| Compound | Space group | Method | Remark | B$_{0}$ [GPa] |
|---|---|---|---|---|
| triclinic Hg$_{2}$Zn$_{2}$SeS$_{3}$ | P1 | SevenNet-0 (machine-learned potential) | - | 37 |
| hexagonal PtTiSi | P$\bar{6}$2m | PET-MAD-S 1.6 (machine-learned potential) | - | 184 |
| CdZn3Se3Te | R3m | PET-MAD-S 1.6 (machine-learned potential) | - | 53 |
| rhombohedral IrRbS$_{2}$ | R$\bar{3}$m | optB88-vdW | - | 75 |
| rhombohedral ZnMgLi$_{2}$N$_{2}$ | R3m | PET-OMat-S (machine-learned potential) | - | 106 |
| orthorhombic Sn$_{3}$InAg$_{8}$ | Imm2 | SevenNet-0 (machine-learned potential) | - | 65 |
| triclinic Po$_{3}$Se$_{2}$S$_{4}$ | P1 | LDA | doubtful: it relaxed to a cell whose proportions differ from the given one's by over 8% | 42 |
| trigonal GaKAsH | P3m1 | PET-OMAD-S (machine-learned potential) | - | 33 |
| trigonal Y$_{2}$La$_{4}$O$_{9}$ | P$\bar{3}$m1 | PBEsol | - | 131 |
| tetragonal InAg$_{2}$Au | I$\bar{4}$m2 | PET-OMat-S (machine-learned potential) | - | 86 |
| trigonal SnAgKF$_{6}$ | P312 | SevenNet-0+D3(BJ) (machine-learned potential) | - | 24 |
| tetragonal Ag$_{4}$Mg$_{2}$CaSr$_{5}$ | I4/mmm | PBEsol | - | 28 |
| La2Ni2GeSi | P-6m2 | PET-OMat-S (machine-learned potential) | - | 85 |
| monoclinic Ca$_{4}$Li$_{2}$Na$_{2}$SbAsP$_{2}$ | Pm | PBEsol | - | 37 |
| tetragonal palladium silicide | I4/mmm | vdW-DF2 | - | 110 |
| trigonal Nb$_{3}$HfC$_{2}$P$_{2}$ | P3m1 | PBEsol | - | 231 |
| monoclinic BiLiRbCs | P2$_{1}$/m | SevenNet-l3i5+D3(BJ) (machine-learned potential) | doubtful: it relaxed to a cell whose proportions differ from the given one's by over 8% | 14 |
| rhombohedral SnCdPb$_{2}$S$_{4}$ | R3m | PET-OMat-S (machine-learned potential) | - | 56 |
| cubic Zr$_{3}$MgN | Pm$\bar{3}$m | r2SCAN | - | 133 |
| Nb2V3Fe | R-3m | PBEsol | - | 217 |
| tetragonal LaEu$_{4}$Ba | P4/mmm | SevenNet-l3i5 (machine-learned potential) | - | 13 |
| tetragonal CdSr$_{2}$O$_{3}$ | I4/mmm | PBEsol | - | 99 |
| tetragonal LuSbS | I4/mmm | MACE-MPA-0 (machine-learned potential) | - | 63 |
| ZrZnSn2 | P4/mmm | HSE06 | - | 86 |
| Sc2SbTe | P4/mmm | PBEsol | - | 72 |
| tetragonal MoHf$_{4}$ | I4/m | r2SCAN | - | 113 |
| hexagonal InCuSc | P6$_{3}$/mmc | MACE-MPA-0 (machine-learned potential) | - | 75 |
| Li2CdCl2Br2 | Cmmm | HSE06 | - | 23 |
| tetragonal K$_{3}$RbS$_{2}$ | P$\bar{4}$m2 | PBEsol | - | 20 |
| orthorhombic Sn$_{4}$Se$_{2}$STe | Cmmm | SevenNet-l3i5 (machine-learned potential) | - | 48 |
| tetragonal InLa$_{2}$MgN | P4/mmm | SevenNet-l3i5 (machine-learned potential) | - | 71 |
| tetragonal ZnSiSb$_{2}$ | I$\bar{4}$2d | PBEsol | - | 57 |